Computed values

diamond cubic Si [Fd-3m], Ga on Si's site next to interstitial Fe, charge 0, spin 3/2, about C3v symmetry, nucleus: Si with 4 Si at 2.34 to 2.39 Å and 1 Fe at 2.45 Å, 2.45 Å from the atom with the most spin, mean of 3 alike; DD-PBE0 on HSE06 geometries; net spin on the atom (in its Voronoi cell): 0.044 electrons